Q: What does r2SCAN give for TiMn2Al (P4/mmm) (remark: doubtful)?
A: The N(E) within ~0.4 eV of E_F is 0.554 states/eV per atom, the spin polarization near the Fermi level is -31.81 % and the largest atomic spin magnetic moment is 2.586 μ_B.

Task: estimate the AM05 result for Mo_Cr in ordered Hf0.5Zr0.5Cr2 (#216) (1/16 substitution).
Answer: N(E) within ~0.4 eV of E_F 0.796 states/eV per atom

Q: What does r²SCAN+D3(BJ) give for S substituting for Te in Nb2Te (P4/nmm) (1 in 8)?
A: The N(E) within ~0.4 eV of E_F is 0.592 states/eV per atom.

Q: What does GAM give for Li_i^0 in Ge5Si2C (#8) (periodic cell with 32 atoms)?
A: The N(E) within ~0.4 eV of E_F is 0.098 states/eV per atom.

Task: estimate the optB88-vdW result for As_Se (next to 3 Ta) in HfTaS2Se2 (#8) (1/12 substitution).
Answer: N(E) within ~0.4 eV of E_F 0.326 states/eV per atom

Task: estimate the HSE06 result for WRuB4 (P-6m2).
Answer: N(E) within ~0.4 eV of E_F 0.223 states/eV per atom

Q: What does PBEsol give for Co3Ga2Ge (#65)?
A: The N(E) within ~0.4 eV of E_F is 0.574 states/eV per atom, the spin polarization near the Fermi level is 16.83 % and the largest atomic spin magnetic moment is 0.540 μ_B.

Q: What does TPSS give for Ti substituting for Ta in AlB2-type TaB2 (P6/mmm) (1 in 8)?
A: The N(E) within ~0.4 eV of E_F is 0.308 states/eV per atom.

Q: What does PBEsol give for Sc2Hf2CoIrCu2 (#115)?
A: The N(E) within ~0.4 eV of E_F is 0.735 states/eV per atom and the mixing energy relative to ScHfIrCu and ScHfCoCu in the F-43m structure is 1.582 meV per atom.

Task: estimate the LDA (VWN) result for Ru5Rh3Co4 (#156).
Answer: N(E) within ~0.4 eV of E_F 1.105 states/eV per atom, spin polarization near the Fermi level -7.61 % and largest atomic spin magnetic moment 1.647 μ_B

Q: What does PBEsol give for LiZrCu2Au2 (#44)?
A: The N(E) within ~0.4 eV of E_F is 0.569 states/eV per atom.

Task: estimate the LDA result for Cu_i^0 in PtAu2Cu4 (#139) (periodic cell with 28 atoms).
Answer: N(E) within ~0.4 eV of E_F 0.315 states/eV per atom

Task: estimate the r2SCAN result for P_Si (site 1 of 4) in TiSi4TaC6 (#156) (1/16 substitution).
Answer: N(E) within ~0.4 eV of E_F 0.164 states/eV per atom

Task: estimate the PBEsol result for a neutral Al vacancy (10-fold site) in Ca3Ag4Al7 (P-1) (28-atom cell).
Answer: N(E) within ~0.4 eV of E_F 0.428 states/eV per atom

Q: What does vdW-DF3-opt1 give for W7Co6 (#166)?
A: The N(E) within ~0.4 eV of E_F is 0.900 states/eV per atom.

Task: estimate the LDA result for Sc_In^0 in ScIr2In (#225) (periodic cell with 32 atoms) (remark: doubtful: the average over energy may be far from the value at the Fermi level itself, and can even change the other way).
Answer: N(E) within ~0.4 eV of E_F 0.320 states/eV per atom

Task: estimate the r²SCAN+SOC result for V_Rh^0 in Sc2Rh6B (#225) (periodic cell with 36 atoms).
Answer: N(E) within ~0.4 eV of E_F 0.736 states/eV per atom

Q: What does LDA (VWN) give for Sc3PdGaSn (#139)?
A: The N(E) within ~0.4 eV of E_F is 0.824 states/eV per atom.

Q: What does PBEsol give for Ti_Ta (site 1 of 2) in Ta3V2CN4 (#187) (1/12 substitution)?
A: The N(E) within ~0.4 eV of E_F is 0.456 states/eV per atom.

Task: estimate the PBEsol result for C substituting for N (next to 3 Al and 1 Mo) in MoAlN2 (P3m1) (12.5% C).
Answer: N(E) within ~0.4 eV of E_F 0.591 states/eV per atom

Task: estimate the HISS result for InB4Sb5 (Cm).
Answer: N(E) within ~0.4 eV of E_F 0.070 states/eV per atom

Task: estimate the WC result for ordered Cd0.25Hg0.75S (#221).
Answer: N(E) within ~0.4 eV of E_F 0.327 states/eV per atom

Q: What does HSE12 give for Au substituting for Ag in LaRhAgGa2 (Cmme) (1 in 6)?
A: The N(E) within ~0.4 eV of E_F is 0.390 states/eV per atom.

Task: estimate the r²SCAN+D3(BJ) result for NbWV2S8 (#44).
Answer: N(E) within ~0.4 eV of E_F 0.326 states/eV per atom, spin polarization near the Fermi level -8.99 % and largest atomic spin magnetic moment 0.993 μ_B

Q: What does r2SCAN give for V_Rh^0 in RhCo5Pt2 (#139) (periodic cell with 32 atoms)?
A: The N(E) within ~0.4 eV of E_F is 0.817 states/eV per atom, the spin polarization near the Fermi level is -65.87 %, the M_tot per cell is 47.22 μ_B and the largest atomic spin magnetic moment is 2.195 μ_B.

Q: What does r2SCAN give for Ga_Mg^0 in Sr3Mg2Au4Ga2 (#164) (periodic cell with 33 atoms)?
A: The N(E) within ~0.4 eV of E_F is 0.514 states/eV per atom.

Task: estimate the HSE06 result for V_Pd^0 (8-fold site) in Sc2ZrPd3 (#123) (periodic cell with 24 atoms).
Answer: N(E) within ~0.4 eV of E_F 0.754 states/eV per atom

Task: estimate the LAK result for V_Ba^0 in BaMg2AuZn (#107) (periodic cell with 25 atoms).
Answer: N(E) within ~0.4 eV of E_F 0.586 states/eV per atom

Q: What does HSE06 give for ZrCuSiAs (#129)?
A: The N(E) within ~0.4 eV of E_F is 0.150 states/eV per atom.

Task: estimate the LDA result for V_In^0 (4-fold site) in In2AlN2As (#156) (periodic cell with 24 atoms).
Answer: N(E) within ~0.4 eV of E_F 0.376 states/eV per atom

Task: estimate the r2SCAN result for S_P (site 1 of 2) in hexagonal ZrP (#194) (1/16 substitution).
Answer: N(E) within ~0.4 eV of E_F 0.316 states/eV per atom

Q: What does r2SCAN give for H_N (next to 5 Sc and 1 Ti) in Sc3TiN4 (#65) (1/16 substitution)?
A: The N(E) within ~0.4 eV of E_F is 0.238 states/eV per atom.